Calculated properties

When ordered ZnGa1.5Al0.5In in Immm, no. 71 is calculated with DFT (PBEsol), the electronic DOS in a window of about ±0.2 eV centered on the Fermi energy is 0.334 states/eV per atom.
We ran DFT (LDA) on Co1 Ge1 Ni2 in F-43m, no. 216 and found that its electronic DOS in a window of about ±0.2 eV centered on the Fermi energy is 1.124 states/eV per atom and its avg. Fermi velocity vF is 1.940 10⁵ m/s.
We ran hybrid DFT (HSE06) on Co2PdFe4 in I4mm (-0.8% biaxial strain in the (110) plane) and found that its electronic DOS in a window of about ±0.2 eV centered on the Fermi energy is 0.326 states/eV per atom, its spin polarisation near the Fermi level is -37.19 % and its maximum atom-resolved spin moment is 3.330 μ_B.
When Ga4 N3 P1 in R3m, no. 160 (at p = 2 GPa) is calculated with DFT (r2SCAN), the electronic DOS in a window of about ±0.2 eV centered on the Fermi energy is 0.049 states/eV per atom.